Calculated properties

| crystal | space group | system | experiment | theory | remark | result |
|---|---|---|---|---|---|---|
| Rb2SnCd2Te4 | C2/m | - | - | DSH | - | calculated lowest direct bandgap 2.122 eV |
| BeCd4S2Te3 | R3m | - | - | EV93 | - | calculated band gap Eg 0.76 eV |
| MgGeN2 (magnesium germanium nitride) | R3m | +1% uniaxial strain along [0001], other dimensions held | - | PET-MAD-S 1.6 (machine-learned potential) | - | lowest ω_opt(Γ) (< 0 if imaginary) 170.5 cm-1 |
| InGaBP3 | P3m1 | +1% biaxial strain in the (0001) plane, other dimensions held | - | HSE06 hybrid DFT | - | calculated lowest direct bandgap 0.849 eV; energy relative to the unstrained structure 2.272 meV atom⁻¹; mean in-plane stress (negative in compression) 1.939 GPa |
| HfCuSi2 | P4/nmm | - | - | HSE06 hybrid DFT | - | lowest ω_opt(Γ) (< 0 if imaginary) 108.4 cm-1 |
| β-gallium nitride | - | at 6 GPa | GaN (wurtzite, P63mc) at ambient pressure: bulk modulus 195 GPa | r2SCAN meta-GGA | - | B0 222 GPa |
| MgCd4O5 | I-4 | -2.25% uniaxial strain along [001] | - | r2SCAN meta-GGA | - | calculated lowest direct bandgap 0.682 eV |
| Rb2SrSnTe4 | I-42m | - | - | DFT (PBEsol) | - | conduction-band effective mass 0.36 mₑ |
| Ba2MgH6 | Fm-3m | - | - | r2SCAN meta-GGA | - | lowest ω_opt(Γ) (< 0 if imaginary) 93.93 cm-1; orientationally averaged electronic relative permittivity εr,∞ 4.215; mean long-wavelength refractive index 2.053; double refraction (ne − no) 0.000 |
| Mg2Be3STe4 | R3m | - | - | r²SCAN+SOC | - | V/N 25.1 Å^3/atom |
| GaB2N2P | I-4m2 | - | - | SevenNet-0 (machine-learned potential) | doubtful: it relaxed to a cell whose proportions differ from the given one's by over 8% | shear modulus (VRH average) 67.38 GPa; modulus of elasticity (Hill average) 178.1 GPa; second-order elastic constant C11 281.3 GPa; second-order elastic constant C12 56.54 GPa; second-order elastic constant C13 141.8 GPa; second-order elastic constant C33 267.7 GPa |
| SrSi2-type barium disilicide | - | +1% uniaxial strain along [001] | - | vdW-DF3-opt2 | - | energy relative to the unstrained structure 0.440 meV atom⁻¹; stress along the uniaxial loading direction (positive for tension) 0.571 GPa |
| red zinc diphosphide | - | -2.25% uniaxial strain along [001] | - | PET-OMat-S (machine-learned potential) | - | energy relative to the unstrained structure 3.017 meV atom⁻¹; stress along the uniaxial loading direction (positive for tension) -2.120 GPa |
| Ba2SrNa | P4mm | - | - | DFT (PBEsol) | - | mass density 3.053 g/cc; average nearest-neighbor distance 3.974 Å; a 4.445 Å; unit-cell parameter c 10.61 Å; average of the 14 shortest interatomic distances from the Na site 4.250 Å |
| KTl3Br4 | Pm-3m | - | - | r2SCAN meta-GGA | - | formation energy from the elements -1.32 eV per atom |
| CrB-type yttrium monosilicide | - | -3% uniaxial strain along [010] | unstrained YSi (Cmcm): band gap 0 eV (metallic, no gap) | HSE06 hybrid DFT | - | calculated band gap Eg 0.00 eV |
| In5Cu | P-3m1 | - | - | r2SCAN meta-GGA | - | mass density 7.473 g/cc; average nearest-neighbor distance 2.980 Å; a 3.400 Å; unit-cell parameter c 14.15 Å; average of the 12 shortest interatomic distances from the In site 3.277 Å |
| B4AlP3As2 | R3m | - | - | HSE06 hybrid DFT | - | calculated band gap Eg 0.80 eV |
| MoSi2C3 | I-4m2 | - | - | MS-B86bl | - | formation energy from the elements 0.26 eV per atom |
| anti-K2NiF4-type Ca4Bi2O | - | - | - | BLYP | - | V/N 27.9 Å^3/atom |
| CaSe2 | Cmcm | - | - | TM | - | density of electronic states g(E) within roughly 0.2 eV on either side of the Fermi level 0.433 states/eV per atom |
| AgFeSb | P4/nmm | - | - | HSE06 hybrid DFT | - | net spin moment 0.95 μ_B/atom |
| BaSrZr2O6 | I-42m | - | - | MACE-MPA-0 (machine-learned potential) | - | formation energy from the elements -3.38 eV per atom |
| MgZnCdSe2Te | P1 | - | - | DFT (PBEsol) | - | conduction-band effective mass 0.11 mₑ |